Computed values

crystal & case & functional & remark & initial-state Zn 1s binding-energy shift (relative to its element's mean in the defect-free film) [eV] & initial-state Zn 1s binding-energy shift (relative to the same atom without the defect) [eV] \\
\hline
amorphous InGaZnO4 (cooled at 270 K/ps) & Zn atom (bonded to 4 O; 2.89 Å from the defect) at interstitial H (charge -1; as a hydroxyl; nearest metals Ga at 2.2 Å, In at 2.6 Å, In at 2.6 Å, Zn at 2.9 Å and In at 3.4 Å) & r²SCAN & not checked against measurements; a learned potential made the glass; it may ionize in a larger cell; metals trap two of the electrons, and in HSE06 such forms are almost never as stable as charge +1; without the cell's charged background, about 0.2 eV higher per unit of positive charge; with the core hole its sign may differ & -0.25 & -0.66 \\